Q: What does r²SCAN+rVV10 give for the Lu2O3 (110) [Ia-3]/NiSi2 (110) [Fm-3m] interface (remark: carriers leaked into the film; an idealized interface; this method failed its lab check)?
A: The frozen-ion inverse interfacial capacitance is 2.2 m²/F and the extra SiO₂-equivalent thickness with electronic screening only is 0.7 angstrom.